Crystal & Symmetry & System & Theory & Maximum spin magnetic moment on a single atom [Bohr magnetons] \\
\hline
monoclinic Y$_2$V$_2$O$_7$ (yttrium vanadium oxide) & C2/m & (110) surface, 16.0-Å-thick slab & LDA & 1.552 \\